Calculated properties

- ZnSnO2 [#31]: HSE06 with spin-orbit coupling where it matters, over all directions average electron effective mass 0.60 m₀